Simulation summary

Q: What does LAK ΔSCF on r2SCAN geometries give for an Al atom (bonded to 1 O at 1.86 Å and 7 Ti at 2.79 to 3.07 Å; bonded to the added O; in the electrode's outer plane) at interstitial O (1.9 Å into the monoclinic HfO2(001) from the electrode's outer plane) in a stack of monoclinic HfO2(001) between Ti3AlC(001) electrodes (remark: atoms' shifts narrowly missed their lab check; one small model of the interface; the stack's own moments are left out)?
A: The core-level Al 2p binding energy (from the Fermi level, calibrated to one measured line) is 72.88 eV.